According to hybrid DFT (HSE06), gold interstitial migration in tin dioxide (SnO2) (P4_2/mnm) (rutile, charge state +1) has an energy barrier for migration along [0 0 1] of 0.18 eV. According to hybrid DFT (HSE06), gold interstitial migration in aluminum arsenide (AlAs) (F-43m) (zinc-blende, charge state +1) has an E_mig for 3D diffusion of 0.18 eV. At the hybrid DFT (HSE06) level, antimony interstitial migration in zirconium dioxide (ZrO2) (P2_1/c) (monoclinic, charge state -1) shows a migration barrier within the (1 0 0) plane of 1.71 eV. According to RPA+ on r2SCAN's orbitals, V_{Zn}-mediated Li_{Zn} diffusion in zinc oxide (ZnO) (wurtzite, charge state -3) (remark: The guest and the vacancy have formal charges of one sign, so they may repel, and be kept together only by the definition; this method missed its lab check) has a migration energy within the (0 0 1) plane of 1.08 eV. According to DFT (r2SCAN), sodium interstitial migration in tungsten diselenide (WSe2) (bulk 2H, charge state +1) (remark: r2SCAN's barrier changed by -0.11 eV from the smaller supercell to the larger, so it may not be converged in the cell's size; this method missed its lab check) has a migration energy within the (0 0 1) plane of 1.20 eV. At the RPA+ on r2SCAN's orbitals level, antimony interstitial migration in boron nitride (BN) (zinc-blende, charge state -1) (remark: this method missed its lab check) shows a barrier to long-range migration in 3D of 5.61 eV. According to DFT (r2SCAN), lithium interstitial migration in titanium dioxide (TiO2) (P4_2/mnm) (rutile, charge state +1) (remark: The lowest form's or the saddle's largest moves, in the smaller cell and then in HSE06, add up to over 0.8 Å, so HSE06's value is less sure) has an energy barrier for migration along [0 0 1] of 0.01 eV and an upper bound for the barrier height of long-range 3-D migration of 1.34 eV. According to DFT (r2SCAN), S migration by the interstitial mechanism in SiC (P63mc) (4H, charge 0) has a migration barrier within the (0 0 1) plane of 1.32 eV and an upper bound for the barrier height of long-range 3-D migration of 1.78 eV.